DFT results

We ran DFT (PBEsol) on LaAl3C3 [P6_3/mmc] (-1.2% (0001) biaxial strain) and found that its density of states within about 0.4 eV of the Fermi energy is 0.198 states/eV per atom, its strain energy Es is 4.219 meV atom⁻¹ and its average in-plane stress (σxx + σyy)/2 (tensile > 0) is -4.227 GPa.
When TiVO4 [P21/c] (-0.5% biaxial strain in the (001) plane) is calculated with DFT (r2SCAN), the density of states within about 0.4 eV of the Fermi energy is 0.218 states/eV per atom, the near-EF spin polarization is 99.80 %, the highest spin magnetic moment among all atomic sites is 0.998 μ_B, the strain energy Es is 0.808 meV atom⁻¹ and the average in-plane stress (σxx + σyy)/2 (tensile > 0) is -2.195 GPa.
We ran PBE+U on Li3V3NiO8 [C2] and found that its highest spin magnetic moment among all atomic sites is 1.820 μ_B.
We ran DFT (PBE) on TaNbP2 [P3m1] and found that its calculated density is 7.128 g/cm^3, its mean nearest-neighbour distance is 2.418 Å, its cell length a is 3.425 Å, its lattice parameter c is 7.701 Å and its mean distance between the phosphorus site and the 4 closest atoms is 2.436 Å.
When CrMnTe2 [P4/mmm] is calculated with DFT (r2SCAN), the density of states within about 0.2 eV of the Fermi energy is 0.280 states/eV per atom, the avg. Fermi velocity vF is 6.495 10⁵ m/s, the near-EF spin polarization is 92.16 % and the highest spin magnetic moment among all atomic sites is 4.460 μ_B.
We ran rVV10 on VZrS2Te2 [P-6m2] and found that its net magnetic moment μ is 0.10 μB/atom.
Measurements on Au (Fm-3m) find a bulk modulus of 173.2 GPa (fcc, 293 K). When face-centered cubic Au is calculated with optB88-vdW, the bulk modulus B0 is 147 GPa.
We ran SevenNet-l3i5 (machine-learned potential) on Cd4AlVO8 [P2/m] and found that its softest optical mode frequency at q = 0 (negative if unstable) is -195.3 cm⁻¹.
We ran hybrid DFT (HSE06) on ordered RbBr0.5I0.5 [P4/mmm] and found that its calculated minimum direct band gap is 5.021 eV.
When Ti2W2CoCu3 [I4mm] is calculated with EAM (force field) (remark: doubtful: it relaxed to a cell whose proportions differ from the given one's by over 8%), the arithmetic mean of the Voigt and Reuss shear moduli is 63.39 GPa, the polycrystalline Young's modulus (Hill) is 168.1 GPa, the elastic modulus C11 is 281.9 GPa, the elastic modulus C12 is 80.45 GPa, the elastic modulus C13 is 137.0 GPa and the elastic modulus C33 is 186.1 GPa.
When Ga2AsBi [P-4m2] (at 0.5 GPa) is calculated with DFT (r2SCAN), the density of states within about 0.2 eV of the Fermi energy is 0.372 states/eV per atom and the avg. Fermi velocity vF is 10.44 10⁵ m/s.
In experiments on unstrained MnCr2O4 (spinel, Fd-3m), the saturation moment per atom is 0.166 μB. We ran WC on MnCr2O4 [I41md] (+1.5% biaxial strain in the (100) plane) and found that its net magnetic moment μ is 0.00 μB/atom.